Simulation summary

We ran DFT-r2SCAN on CrCmPoO₆ (P3̄1c) and found that its heat of formation is -2.04 eV/atom.

When CaPt₆B₂ (P6/mmm) is calculated with DFT-r2SCAN, the heat of formation is -0.64 eV/atom.

We ran DFT-r2SCAN on KAg₃F₆ (Cmmm) and found that its heat of formation is -1.63 eV/atom.

When V₃W₂Cr₄ (P3̄m1) is calculated with DFT-r2SCAN, the heat of formation is 0.04 eV/atom.

We ran r²SCAN+U on LaAcCuO₄ (I4mm) and found that its heat of formation is -2.91 eV/atom.

We ran r²SCAN+U on Cs2LiNpI6 (R-3m) and found that its heat of formation is -1.60 eV/atom.

When La₆Co₃Bi (P2₁/m) is calculated with DFT-r2SCAN, the heat of formation is -0.19 eV/atom.

We ran DFT-r2SCAN on Ca₃NiAg (P2₁/m) and found that its heat of formation is -0.16 eV/atom.

When TmPd₂Si (Pnma) is calculated with DFT-r2SCAN, the heat of formation is -1.03 eV/atom.

We ran DFT-r2SCAN on Ca₂MgRu₂ (Immm) and found that its heat of formation is 0.02 eV/atom.

We ran DFT-r2SCAN on RbTl(HF₂)₂ (I422) and found that its heat of formation is -2.12 eV/atom.

When CuAg₃Au₄ (I4/mmm) is calculated with DFT-r2SCAN, the heat of formation is -0.05 eV/atom.